Computed values

At the PBEsol ΔSCF on HSE06 geometries level, an N atom (bonded to 2 Al at 1.84 to 1.94 Å and 2 Ga at 1.90 to 1.91 Å; 4.6 Å from the defect's centre; 1.3 Å into the Al0.25Ga0.75N from the interface at the N face (000-1) of Al0.25Ga0.75N) at an N vacancy (charge +3; 5.8 Å into the Al0.25Ga0.75N from the interface at the N face (000-1) of Al0.25Ga0.75N) in a stack of Si3N4 on the polar faces of Al0.25Ga0.75N (remark: atoms' shifts narrowly missed their lab check; one small model of the interface) shows a core-level N 1s binding-energy shift (relative to the mean line inside the Al0.25Ga0.75N without the defect) of 0.66 eV, an initial-state part of the N 1s shift (relative to the mean line inside the Al0.25Ga0.75N without the defect) of 0.44 eV and a final-state (screening) part of the N 1s shift (relative to the mean line inside the Al0.25Ga0.75N without the defect) of 0.22 eV.
According to DD-r²SCAN + one-dimensional multiphonon theory with HSE06 coupling, the point defect Al_Sc in cubic scandium(III) oxide (Sc site with 6 O ligands, mean bond length 2.12 Å, net spin moment 1 μB when the charge is +1 and 0 μB when it is 0, metastable geometry at charge 0) (remark: from an extrapolated curve; near or past the s-wave limit, so it only shows fast capture; such values missed their lab check badly, and real capture can be far faster) has a direct multiphonon capture cross-section at 300 K (hole capture at charge 0) of 1.4e-14 cm².
According to r²SCAN+rVV10//rev-vdW-DF2, HCOO on Mo(110) with 2.9 preadsorbed (CH3)3CN per nm² (1.75 nm² surface supercell) (remark: the same calculation in rev-vdW-DF2 missed its lab check on clean surfaces; the clean surface's cell may differ in width) has a change in adsorption energy from the clean surface (positive if weaker) of 0.15 eV.
At the DD-RSH-CAM level, the point defect As_O in α-quartz germanium oxide (#152) shows a distance from the As atom to its nearest neighbour, O (charge +7) of 1.65 Å, a displacement of the As atom from the lattice site (charge +7) of 2.91 Å and a displacement of the As atom from the lattice site (charge +5) of 2.34 Å.
At the PBEsol (partly with r²SCAN force constants) + T-matrix and Boltzmann transport level, the point defect Cd_In in InAs (indium monoarsenide) ([defect] = 1×10²⁰ cm⁻³, q = -1, ignoring scattering from mobile carriers) (remark: the same calculation in r2SCAN missed its lab check on dopants that give free carriers; the defect's scattering is probably a little low; the host's gap nearly or wholly closes in this functional) shows a mean phonon-defect scattering rate (0.5 THz) of 0.020 ns⁻¹, a mean phonon-defect scattering rate (1 THz) of 1.4 ns⁻¹, a mean phonon-defect scattering rate (1.5 THz) of 21 ns⁻¹ and a mean phonon-defect scattering rate (2 THz) of 22 ns⁻¹.
According to rev-vdW-DF2//r²SCAN+rVV10, the reaction 1/2 Cl2(g) → Cl(surface) on initially bare ZrN(100), after adsorbing 19.1 Cl per nm² (0.84 nm² cell) (remark: not checked against measurements; a rebuilt layer, which a real surface needn't reach; its electronic state is in doubt; the slab may be too thin) has a mean reaction energy (from zero up to this coverage) of -2.12 eV and a mean reaction energy (from 14.3 per nm² up to this coverage) of -2.04 eV.
At the DD-r²SCAN + one-dimensional multiphonon theory with HSE06 coupling level, Mn on Zr's site in monoclinic ZrO2 (P21/c) (net spin 4 μB at charge +1 and 3 μB at charge 0) (remark: the spin is unsure; the host also self-traps holes; from an extrapolated curve; near or past the s-wave limit, so it only shows fast capture; such values missed their lab check badly, and real capture can be far faster) shows a direct multiphonon capture cross-section at 300 K (hole capture at charge 0) of 4.4e-14 cm².
At the binary-encounter-Bethe (BEB) theory on G0W0 levels//ωB97X-D3(BJ) level, gaseous NiCl2(SMe2) (name: dichloro(dimethyl sulfide)nickel) (remark: not checked against measurements) shows an electron-impact ionization rate coefficient (Maxwellian electrons, kT = 2 eV) of 4.2e-16 m³/s, an electron-impact ionization rate coefficient (Maxwellian electrons, kT = 3 eV) of 3.6e-15 m³/s, an electron-impact ionization rate coefficient (Maxwellian electrons, kT = 5 eV) of 2.4e-14 m³/s and an electron-impact ionization rate coefficient (Maxwellian electrons, kT = 10 eV) of 1.3e-13 m³/s.